Computed values

[hybrid DFT (HSE06)] HfO2 (Pca21), interstitial O, charge -1, spin 1/2, about C1 symmetry, nucleus: Hf with 8 O at 2.06 to 2.49 Å, 2.1 Å from the atom with the most spin (remark: this charge is never the stable one; the electron may be partly the host's own; the isotropic part lacks core polarization): ¹⁷⁷Hf HFC principal value A_ii (lowest in magnitude) = -23.7 MHz, ¹⁷⁷Hf principal hyperfine coupling constant (middle by magnitude) = -25.8 MHz, hafnium-177 hyperfine interaction tensor eigenvalue farthest from zero = -26.9 MHz